* NH4CdBr3 (Pnma): r2SCAN+rVV10 mean electron mass 0.34 m_e
* Mn2VCl6 (C2/m): r2SCAN+U+rVV10 mean electron mass 2.30 m_e
* La8Ga2Ti2O19 (Pm): r2SCAN mean electron mass 2.90 m_e
* Sr3Fe2O6 (R-3c): r2SCAN+U mean electron mass 2.20 m_e
* rhombohedral NpTmO₄ (#166): r2SCAN mean electron mass 7.90 m_e
* HgCdZnF6 (P-31c): r2SCAN mean electron mass 0.46 m_e
* ZnMn3Nb2O9 (P3c1): r2SCAN+U mean electron mass 0.84 m_e
* tetragonal CdCs₂Br₂F₂ (#139): r2SCAN+rVV10 mean electron mass 0.45 m_e
* NaCmTe2 (R-3m): r2SCAN+rVV10 mean electron mass 0.54 m_e
* Gd2O2ICl (P4mm): r2SCAN+rVV10 mean electron mass 5.00 m_e
* tetragonal Tc₂CdSrO₈ (#82): r2SCAN mean electron mass 1.30 m_e
* monoclinic U₃Na₂S₈ (#12): r2SCAN+rVV10 mean electron mass 0.63 m_e
* orthorhombic PdNiSr₂O₅ (#36): r2SCAN+U mean electron mass 1.40 m_e
* TiNbO4 (C2/m): r2SCAN+U mean electron mass 2.00 m_e
* monoclinic Nb₃Sb₃O₁₃ (#8): r2SCAN mean electron mass 2.70 m_e
* monoclinic Fe₂TlCl₈ (#12): r2SCAN+U+rVV10 mean electron mass 5.90 m_e
* monoclinic C₁₆H₁₅BrN₂O₂ (#9): r2SCAN+rVV10 mean electron mass 2.00 m_e
* rhombohedral KVS₂O₈ (#148): r2SCAN+U mean electron mass 11.00 m_e
* orthorhombic Cs₂PoS₂ (#36): r2SCAN+rVV10 mean electron mass 0.59 m_e
* Li5CuF8 (R-3m): r2SCAN mean electron mass 5.00 m_e
* orthorhombic AlPSe₂S₂ (#16): r2SCAN+rVV10 mean electron mass 1.50 m_e
* monoclinic Na₅P₃O₁₀ (#15): r2SCAN mean electron mass 0.54 m_e
* Ba(OCN)I (Pnma): r2SCAN mean electron mass 0.83 m_e
* monoclinic C₁₉H₁₃BF₂N₂O₂ (#9): r2SCAN+rVV10 mean electron mass 5.00 m_e
* tetragonal Sn₂ZnBeAs₄ (#82): r2SCAN mean electron mass 0.10 m_e
* Cs2CuF4 (I4/mmm): r2SCAN mean electron mass 15.00 m_e
* C11H9FN2O5 (P-1): r2SCAN+rVV10 mean electron mass 5.30 m_e
* orthorhombic MnCs₂Te₂ (#72): r2SCAN+rVV10 mean electron mass 1.10 m_e
* trigonal PuInCaBr₆ (#163): r2SCAN+rVV10 mean electron mass 50.00 m_e
* triclinic In₂ZnSe₃S (#1): r2SCAN+rVV10 mean electron mass 0.17 m_e
* monoclinic NpCuPb₂O₆ (#12): r2SCAN mean electron mass 4.50 m_e
* monoclinic MnCs₂I₂Cl₂ (#12): r2SCAN+U+rVV10 mean electron mass 1.80 m_e